With HSE06, we obtain for the (100) facet of Pb2AcNaS4 (I4/mmm, tetragonal) (5.9-Å-thick slab) a mean nearest-neighbour (NN) spacing of 2.762 angstrom, a slab thickness d between the centres of the outermost atoms of 3.328 angstrom and a smallest interatomic separation of 2.685 angstrom.
With optB86b-vdW, we obtain for AgGa2Al5 (C2/m) a density of states within about 0.4 eV of the Fermi energy of 0.354 states/eV per atom.